Simulation summary

beta-Ga2O3 [C2/m, monoclinic], gallium vacancy (V_Ga), charge -1, spin 1, on the Ga site with 4 O at a mean 1.84 Å, about C2h symmetry, nucleus: O with 4 Ga at 1.88 to 2.10 Å, 2.74 Å from the atom with the most spin, mean of 4 alike / r²SCAN on HSE06 geometries / ¹⁷O nuclear quadrupole coupling e²Qq/h: -2.14 MHz / ∫(ρ↑ − ρ↓) dV over the atom's Voronoi cell: 0.031 electrons
amorphous SiO2 film surface with an areal OH density of 4.1/nm², pivalic acid adsorbed, 1.45 nm² cell / r²SCAN+rVV10 (remark: one patch of a glass that a learned potential made; the slab has a lower form) / change in surface dipole moment per simulation cell upon adsorption (positive when its positive end faces outward): -0.07 e Å / vibrational zero-point term in the adsorption energy: 0.08 eV / entropy change on adsorption (harmonic approximation, 250 °C, 1 bar): -201 J/(mol K)
OH-covered a-Ta2O5 with 4.7 OH nm⁻², reaction O-Hf(NEtMe)3* + H2O → O-Hf(NEtMe)2(OH)* + HNEtMe (co-reactant's ligand exchange; following O-H* + Hf(NEtMe)4 → O-Hf(NEtMe)3* + HNEtMe; the grafted Hf is bonded to one O and one OH of the surface), 1.27 nm² cell / r²SCAN+rVV10 (remark: not checked against measurements; one patch of a glass that a learned potential made) / adsorption energy of the reactant before it reacts (negative values mean binding): -0.88 eV / E(separated products) − E(separated reactants): -0.19 eV / E_rxn at the most stable site found (separated products vs. separated reactants): -0.63 eV / ΔE_rxn from the separated reactants to the adsorbed products, prior to desorption: -1.17 eV / desorption energy of the volatile product: 0.98 eV
bond scission in a free Pd(OAc)2 molecule to form Pd(OAc) and OAc / PBE0-D3(BJ)//ωB97X-D3(BJ) (remark: not checked against measurements) / BDE at 0 K: 3.33 eV
gas-phase ion-pair formation e⁻ + Mo(CO)4(PMe3) → Mo(CO)3(PMe3)⁻ + CO⁺ + e⁻ / B2GP-PLYP-D3(BJ)//ωB97X-D3(BJ) (remark: not checked against measurements) / 0 K thermochemical limit for the reaction: 14.68 eV
In-doped 4H-SiC (P6₃mc, 1.0×10²¹ cm⁻³, 2.08% of C sites substituted), periodic array of neutral dopants, site beside 4 Si (hexagonal), at the undoped r2SCAN lattice, site symmetry 3m, no spin-orbit coupling / r2SCAN meta-GGA (remark: not checked against measurements; another form is close in energy, and other methods may prefer it) / computed bandgap shift upon doping, measured between the host-like band edges: 0.194 eV
a-GaZnO (Ga:Zn = 1:2), Zn atom (bonded to 3 O and 1 H; to 4 O without the defect; 1.56 Å from the defect) at an O vacancy holding one H (charge -1; as H on metal; the missing O was bonded to 2 Ga and 1 Zn; nearest metals Zn at 1.6 Å, Ga at 1.8 Å, Zn at 3.0 Å, Ga at 3.2 Å and Zn at 3.3 Å) / r2SCAN meta-GGA (remark: such values missed their lab check; a learned potential made the glass; metals trap two of the electrons, and in HSE06 such forms are almost never as stable as charge +1) / electric quadrupole interaction constant C_Q(⁶⁷Zn): -18.3 MHz / ηQ: 0.23
am-Al2O3 with a surface OH concentration of 7.2 per nm², Si atom (bonded to 3 H and N) of intact adsorbed SiH3(NEt2), coverage 0.90 per nm² / HSE06 ΔSCF on r²SCAN+rVV10 geometries (remark: its lab check passed, but had no case like this; one small patch, and a learned potential made the glass; the surface is metastable, as it has a lower form) / Si 2p3/2 binding energy (referenced to the vacuum level of the adsorbate-free surface, calibrated to one measured line): 106.83 eV